Ca3InN3 (Cmcm); r²SCAN; average Bader volume per Ca atom: 13.2 Å3; average Bader volume per In atom: 24.6 Å3; average Bader volume per N atom: 18.4 Å3
KHS₂O₇ (No. 14); r²SCAN; m_h* at 11° from [101]: 27 m0